Compound	Symmetry	Case	Theory	Density of states within about 0.4 eV of the Fermi level [states/eV per atom]
CsSeO4	I41/amd, #141	neutral Cs vacancy defect (Vac_{Cs}), 24-atom supercell	r²SCAN	0.963